Calculated properties

At the PBE level, the (110) surface of CdTe (d_slab = 4.7 Å) shows a mean distance to the nearest neighbour of 2.774 Å, a distance between the film's outermost nuclei of 2.828 Å and a shortest distance between two atoms of 2.774 Å.